DFT results

We ran r2SCANh on YS2 (space group C2/m, No. 12) and found that its magnetic moment is 0.00 μB/atom.